Simulation summary

| compound | symmetry | system | experiment | method | result |
|---|---|---|---|---|---|
| ordered GaTe₀.₂₅Se₀.₂₅S₀.₅ | - | 2D sheet, uniaxial Δa/a_0 = +1.5%, with a the shortest lattice vector | - | DFT (LDA) | calculated smallest direct gap 1.561 eV |
| ZnGa₂SnO₆ | R3 | uniaxial [11-20] strain of +1% | - | DSH | calculated smallest direct gap 4.790 eV |
| ordered PbS₀.₂Te₀.₈ | R-3m | +1.5% biaxial strain parallel to (11-20) | - | DFT-PBEsol | calculated smallest direct gap 0.567 eV |
| Mg₂ZnSe₂Te | I-4m2 | - | - | evGW@r²SCAN | calculated smallest direct gap 3.478 eV |
| ordered In₀.₂Ga₀.₈P₀.₂As₀.₈ | R3m | 2 GPa | - | evGW0@PBEsol | calculated smallest direct gap 1.175 eV |
| GaBrF | P-1 | - | - | evGW0@PBEsol | calculated smallest direct gap 4.733 eV |
| C₅N₄ | R3c | +3% biaxial strain parallel to (11-20) | - | HSE12 | calculated smallest direct gap 8.217 eV; median energy of the optical transitions 10.83 eV |
| CsSrH3 | Pm-3m | +1% uniaxial strain along [001] | - | DFT-PBEsol | calculated smallest direct gap 2.522 eV |
| ordered Cs₀.₅Na₀.₅Br | P4/nmm | -1.5% biaxial strain parallel to (001) | - | DFT-HSE06 | calculated smallest direct gap 5.206 eV; energy relative to the unstrained cell 2.036 meV/atom; mean in-plane stress, positive in tension -0.496 GPa |
| Al2GeSe | I-42d | -1.6% biaxial strain in the (001) plane | - | DFT-HSE06 | calculated smallest direct gap 2.048 eV; hole mass (harmonic mean over directions) 0.457 m_e; energy relative to the unstrained cell 4.107 meV/atom; mean in-plane stress, positive in tension -1.684 GPa |
| SnO | Pmn2₁ | applied [100]–[001] shear of +2.25% | unstrained SnO (P4/nmm): smallest direct gap = 2.27 eV | r²SCAN+rVV10 | calculated smallest direct gap 2.326 eV |
| AgHf₂N₃ | P-3m1 | - | - | DD-PBE0 | calculated smallest direct gap 2.737 eV |